HSE06 predicts that orthorhombic lithium iron fluoride (Li6FeF8) (#71) has a calculated smallest direct gap of 4.19 eV.
r2SCAN predicts that tetragonal calcium scandium platinum germanide (Ca2ScPt3Ge4) (#115) has a Ca 3d partial density of states at the Fermi level per eV per Ca atom of 0.25, a Sc 3d partial density of states at the Fermi level per eV per Sc atom of 0.72, a Pt 5d partial density of states at the Fermi level per eV per Pt atom of 0.34, a Ge 4s partial density of states at the Fermi level per eV per Ge atom of 0.057 and a Ge 4p partial density of states at the Fermi level per eV per Ge atom of 0.48.